First-principles data

| crystal | symmetry | functional | remark | result |
|---|---|---|---|---|
| ThV2Al20 | Fd-3m | r2SCAN | metallic, and in good metals electrons carry most of the heat | K/G 1.44; P-wave velocity VP 7.21 km/s; transverse wave speed cT 4.33 km/s; average sound velocity 4.79 km/s; T_Debye 561 K; minimum lattice contribution to the thermal conductivity 1.4 W/mK |
| SrCo2GaN | Cmcm, orthorhombic | r2SCAN | - | calculated band gap 0.00 eV |
| ordered Na0.2Li0.8Cl | C2/m, monoclinic | r2SCAN | - | density of states effective mass for electrons 0.47 mₑ; CB effective density of states at 300 K 8e+18 cm⁻³; energy of the next conduction band above the lowest one 1.31 eV; mh 2.2 mₑ; valence band DOS mass 7.9 mₑ; effective density of states in the valence band at 300 K 5.6e+20 cm⁻³ |
| Li2ScNpF8 | C2, monoclinic | r2SCAN | - | mean atomic volume 11.9 A^3/atom |
| CuRhSe2 | R-3m | r2SCAN | - | ΔEf -0.30 eV/atom |
| C2H12B2N2 | P21/c | r²SCAN+rVV10 | - | first-neighbor distance r(H–N) 1.02 angstrom; first-neighbor distance r(C–H) 1.09 angstrom; first-neighbor distance r(H–B) 1.22 angstrom |
| Ce2MgNi2 | P4/mbm, tetragonal | r2SCAN | - | wavelength at the reflectance minimum 480 nm; reflectivity at the dip wavelength 53 % |
| rhombohedral CsGeCl3 | R3m, rhombohedral | HSE06 | - | calculated band gap 2.43 eV |
| alpha-Tl2Te2O5 | - | r²SCAN+rVV10 | - | ΔEf -1.07 eV/atom |
| C8H14N2O9Sr | C2/c | r²SCAN+rVV10 | - | hull distance 127 meV/atom; atomisation energy per atom 4.73 eV/atom; mass density 2.01 g cm⁻³ |
| Sc5TiIr6 | Immm, orthorhombic | r2SCAN | - | real part of the relative permittivity at 633 nm -4.3; absorptive part ε2 of the complex permittivity for 633 nm light 15 |
| LiGe2N3 | Cmc21, orthorhombic | r2SCAN | - | energy separation between the two highest valence bands 0.00 eV |